Computed values

With MACE-MPA-0 (machine-learned potential), we obtain for the Co-Cu-Ni compound Co3CuNi2 (space group P3m1) a formation energy of 0.03 eV per atom.
Calculations on the titanium niobium vanadium silicide Ti2NbVSi4 (space group Pmmm) with DFT (LDA) yield a formation energy of -0.51 eV per atom.